Crystal & Case & Theory & Remark & Result \\
\hline
an O vacancy holding two H in amorphous InGaZnO4 (cooled at 270 K/ps) & mean over sites & HSE06 + transition-state theory with r²SCAN prefactors & a learned potential made the glass; not checked against measurements & log10 of the lowest-barrier hop's rate per second (charge 0, H moves among the metals, at 100 °C) 0.6; log10 of the lowest-barrier hop's rate per second (charge 0, H moves among the metals, at 250 °C) 4.1; log10 of the lowest-barrier hop's rate per second (charge 0, H moves among the metals, at 400 °C) 6.0 \\
interstitial H in amorphous In-Ga-Zn oxide (In:Ga:Zn = 4:1:1) & mean over sites & HSE06 (relaxed in HSE06) + transition-state theory with r²SCAN prefactors & a learned potential made the glass; not checked against measurements; only 5 of 28 sites gave a value; in r2SCAN it would probably ionise first at most sites; a larger cell would probably lower r2SCAN's barrier at most sites & log10 of the lowest-barrier hop's rate per second (charge -1, from H on metal to a hydroxyl, at 100 °C) -2.0; log10 of the lowest-barrier hop's rate per second (charge -1, from H on metal to a hydroxyl, at 250 °C) 2.4; log10 of the lowest-barrier hop's rate per second (charge -1, from H on metal to a hydroxyl, at 400 °C) 4.9 \\
interstitial H in a non-crystalline In-Ga-Zn mixed oxide (In:Ga:Zn = 3:1:2 by moles of metal) & averaged over sites & HSE06 + transition-state theory with r²SCAN prefactors & a learned potential made the glass; not checked against measurements; only 8 of 28 sites gave a value; in r2SCAN it would probably ionise first at some sites; a larger cell would probably lower r2SCAN's barrier at most sites & log10 of the lowest-barrier hop's rate per second (charge -1, from H on metal to a hydroxyl, at 100 °C) -2.7; log10 of the lowest-barrier hop's rate per second (charge -1, from H on metal to a hydroxyl, at 250 °C) 1.8; log10 of the lowest-barrier hop's rate per second (charge -1, from H on metal to a hydroxyl, at 400 °C) 4.4 \\
H-occupied O vacancy in amorphous In-Ga oxide with In:Ga = 3:1 & averaged over sites & DD-PBE0 + transition-state theory with r²SCAN prefactors & a learned potential made the glass; not checked against measurements; in r2SCAN it would probably ionise first at some sites & log10 of the lowest-barrier hop's rate per second (charge +1, H moves among the metals, at 100 °C) -8.6; log10 of the lowest-barrier hop's rate per second (charge +1, H moves among the metals, at 250 °C) -2.4; log10 of the lowest-barrier hop's rate per second (charge +1, H moves among the metals, at 400 °C) 1.0 \\
interstitial H in amorphous Ga-Zn-O with an Ga/Zn atomic ratio of 1/5 & averaged over sites & HSE06 + transition-state theory with r²SCAN prefactors & a learned potential made the glass; not checked against measurements; a larger cell would probably lower r2SCAN's barrier at most sites & log10 of the lowest-barrier hop's rate per second (charge -1, from H on metal to a hydroxyl, at 100 °C) 0.1; log10 of the lowest-barrier hop's rate per second (charge -1, from H on metal to a hydroxyl, at 250 °C) 3.8; log10 of the lowest-barrier hop's rate per second (charge -1, from H on metal to a hydroxyl, at 400 °C) 5.9 \\
interstitial H in a non-crystalline In-Ga-Zn mixed oxide (In:Ga:Zn = 3:1:1 by moles of metal) & averaged over sites & HSE06 + transition-state theory with r²SCAN prefactors & a learned potential made the glass; not checked against measurements; only 6 of 32 sites gave a value; a larger cell would probably lower r2SCAN's barrier at most sites & log10 of the lowest-barrier hop's rate per second (charge -1, from H on metal to a hydroxyl, at 100 °C) 4.0; log10 of the lowest-barrier hop's rate per second (charge -1, from H on metal to a hydroxyl, at 250 °C) 6.6; log10 of the lowest-barrier hop's rate per second (charge -1, from H on metal to a hydroxyl, at 400 °C) 8.1 \\
hydrogen interstitial (H_i) in amorphous Ga$_2$O$_3$ & averaged over sites & HSE06 (relaxed in HSE06) + transition-state theory with r²SCAN prefactors & a learned potential made the glass; not checked against measurements; in r2SCAN it would probably ionise first at some sites & log10 of the lowest-barrier hop's rate per second (charge -1, H moves among the metals, at 100 °C) 1.2; log10 of the lowest-barrier hop's rate per second (charge -1, H moves among the metals, at 250 °C) 4.7; log10 of the lowest-barrier hop's rate per second (charge -1, H moves among the metals, at 400 °C) 6.6 \\
interstitial H in a non-crystalline In-Ga-Zn mixed oxide (In:Ga:Zn = 1:4:1 by moles of metal) & averaged over sites & DD-PBE0 + transition-state theory with r²SCAN prefactors & a learned potential made the glass; not checked against measurements; in r2SCAN it would probably ionise first at some sites & log10 of the lowest-barrier hop's rate per second (charge -1, H moves among the metals, at 100 °C) 0.7; log10 of the lowest-barrier hop's rate per second (charge -1, H moves among the metals, at 250 °C) 4.2; log10 of the lowest-barrier hop's rate per second (charge -1, H moves among the metals, at 400 °C) 6.2 \\
interstitial H in amorphous In-Ga-Zn oxide (In:Ga:Zn = 2:1:3) & mean over sites & HSE06 + transition-state theory with r²SCAN prefactors & a learned potential made the glass; not checked against measurements; only 10 of 28 sites gave a value; in r2SCAN it would probably ionise first at some sites; a larger cell would probably lower r2SCAN's barrier at most sites & log10 of the lowest-barrier hop's rate per second (charge -1, from H on metal to a hydroxyl, at 100 °C) 0.4; log10 of the lowest-barrier hop's rate per second (charge -1, from H on metal to a hydroxyl, at 250 °C) 4.0; log10 of the lowest-barrier hop's rate per second (charge -1, from H on metal to a hydroxyl, at 400 °C) 6.1 \\
O vacancy occupied by two H in amorphous In-Ga-Zn oxide with In:Ga:Zn = 1:1:2 & averaged over sites & DD-PBE0 + transition-state theory with r²SCAN prefactors & a learned potential made the glass; not checked against measurements; in r2SCAN it would probably ionise first at some sites & log10 of the lowest-barrier hop's rate per second (charge 0, H moves among the metals, at 100 °C) 1.0; log10 of the lowest-barrier hop's rate per second (charge 0, H moves among the metals, at 250 °C) 4.5; log10 of the lowest-barrier hop's rate per second (charge 0, H moves among the metals, at 400 °C) 6.5 \\
an O vacancy holding one H in amorphous In-Ga-Zn oxide (In:Ga:Zn = 4:2:3) & mean over sites & HISS + transition-state theory with r²SCAN prefactors & a learned potential made the glass; not checked against measurements; in r2SCAN it would probably ionise first at some sites & log10 of the lowest-barrier hop's rate per second (charge +1, from H on metal to a hydroxyl, at 100 °C) -5.0; log10 of the lowest-barrier hop's rate per second (charge +1, from H on metal to a hydroxyl, at 250 °C) 0.2; log10 of the lowest-barrier hop's rate per second (charge +1, from H on metal to a hydroxyl, at 400 °C) 3.2 \\
an O vacancy holding one H in amorphous In-Ga-Zn oxide (In:Ga:Zn = 5:1:3) & mean over sites & r²SCAN + transition-state theory & a learned potential made the glass; not checked against measurements; in r2SCAN it would probably ionise first at some sites & log10 of the lowest-barrier hop's rate per second (charge +1, from H on metal to a hydroxyl, at 100 °C) -2.3; log10 of the lowest-barrier hop's rate per second (charge +1, from H on metal to a hydroxyl, at 250 °C) 2.1; log10 of the lowest-barrier hop's rate per second (charge +1, from H on metal to a hydroxyl, at 400 °C) 4.6 \\
O vacancy occupied by two H in amorphous In-Ga-Zn oxide with In:Ga:Zn = 2:3:1 & averaged over sites & r²SCAN + transition-state theory & a learned potential made the glass; not checked against measurements; in r2SCAN it would probably ionise first at some sites & log10 of the lowest-barrier hop's rate per second (charge 0, H moves among the metals, at 100 °C) -1.5; log10 of the lowest-barrier hop's rate per second (charge 0, H moves among the metals, at 250 °C) 2.6; log10 of the lowest-barrier hop's rate per second (charge 0, H moves among the metals, at 400 °C) 4.9 \\
O-vacancy defect in a-In-Ga-Zn-O of metal composition In:Ga:Zn = 1:1:4 (atomic) & averaged over sites & HSE06 + transition-state theory with r²SCAN prefactors & a learned potential made the glass; not checked against measurements & log10 of the lowest-barrier hop's rate per second (charge +2, the vacancy moves, at 100 °C) 4.7; log10 of the lowest-barrier hop's rate per second (charge +2, the vacancy moves, at 250 °C) 7.1; log10 of the lowest-barrier hop's rate per second (charge +2, the vacancy moves, at 400 °C) 8.5 \\
H-occupied O vacancy in amorphous In-Ga oxide with In:Ga = 1:5 & averaged over sites & r²SCAN + transition-state theory & a learned potential made the glass; not checked against measurements & log10 of the lowest-barrier hop's rate per second (charge +1, H moves among the metals, at 100 °C) -6.1; log10 of the lowest-barrier hop's rate per second (charge +1, H moves among the metals, at 250 °C) -0.6; log10 of the lowest-barrier hop's rate per second (charge +1, H moves among the metals, at 400 °C) 2.5 \\
interstitial H in amorphous In-Ga-O with an In/Ga atomic ratio of 1/1 & averaged over sites & HISS + transition-state theory with r²SCAN prefactors & a learned potential made the glass; not checked against measurements; in r2SCAN it would probably ionise first at some sites & log10 of the lowest-barrier hop's rate per second (charge -1, H moves among the metals, at 100 °C) 0.8; log10 of the lowest-barrier hop's rate per second (charge -1, H moves among the metals, at 250 °C) 4.3; log10 of the lowest-barrier hop's rate per second (charge -1, H moves among the metals, at 400 °C) 6.3 \\
an O vacancy holding one H in amorphous In-Zn oxide (In:Zn = 1:1) & mean over sites & r²SCAN + transition-state theory & a learned potential made the glass; not checked against measurements; only 9 of 21 sites gave a value; in r2SCAN it would probably ionise first at some sites & log10 of the lowest-barrier hop's rate per second (charge +1, H moves among the metals, at 100 °C) -5.1; log10 of the lowest-barrier hop's rate per second (charge +1, H moves among the metals, at 250 °C) 0.3; log10 of the lowest-barrier hop's rate per second (charge +1, H moves among the metals, at 400 °C) 3.2 \\
V_O+2H complex in a-InZnO (In:Zn = 1:5) & averaged over sites & HSE06 + transition-state theory with r²SCAN prefactors & a learned potential made the glass; not checked against measurements; in r2SCAN it would probably ionise first at some sites & log10 of the lowest-barrier hop's rate per second (charge 0, H moves among the metals, at 100 °C) 1.9; log10 of the lowest-barrier hop's rate per second (charge 0, H moves among the metals, at 250 °C) 5.2; log10 of the lowest-barrier hop's rate per second (charge 0, H moves among the metals, at 400 °C) 7.1 \\
interstitial H in amorphous In-Ga-O with an In/Ga atomic ratio of 2/1 & averaged over sites & HISS + transition-state theory with r²SCAN prefactors & a learned potential made the glass; not checked against measurements & log10 of the lowest-barrier hop's rate per second (charge +1, the proton moves to another O, at 100 °C) 3.2; log10 of the lowest-barrier hop's rate per second (charge +1, the proton moves to another O, at 250 °C) 6.0; log10 of the lowest-barrier hop's rate per second (charge +1, the proton moves to another O, at 400 °C) 7.5 \\